Computed values

formula & space group & system & theory & remark & density of states within about 0.2 eV of the Fermi level [states/eV per atom] \\
\hline
Ti$_{3}$S$_{2}$Te$_{4}$ & P3m1 & at a pressure of 6 GPa & r2SCAN & doubtful: the average over energy may be far from the value at the Fermi level itself, and can even change the other way & 0.389 \\